Simulation summary

Cs3RbSn4Bi4 (Cm) (-3% uniaxial strain along [001]) was studied in DFT (r2SCAN), where its maximum first-shell bond length around rubidium equals 3.844 Å and its avg. transverse strain εT equals 0.919 %.
RbSc5Te8 (C2/m) (-2% uniaxial strain along [100]) was studied in DFT (r2SCAN), where its maximum first-shell bond length around rubidium equals 4.200 Å and its avg. transverse strain εT equals 0.537 %.
Within hybrid DFT (HSE06), Cs3RbOI2 (Immm) (+2% biaxial strain in the (001) plane) is found to have a maximum first-shell bond length around rubidium of 2.925 Å and an ε⊥ (normal to the (001) plane) of -1.089 %.
Within hybrid DFT (HSE06), CsRb3P2Br10 (Pmm2) is found to have a maximum first-shell bond length around rubidium of 3.992 Å.